DFT results

hexagonal Pd3SrTl2 in P6/mmm was studied in DFT-r2SCAN, where its unscreened intraband plasma energy equals 5.01 eV, its minimum unscreened plasma energy over polarizations equals 2.83 eV, its lowest plasmon energy equals 10.86 eV, its −ε′/ε″ (633 nm) equals 0.42, its total solar absorptance of an opaque surface equals 38 % and its visible light transmittance of a 10 nm film equals 33 %.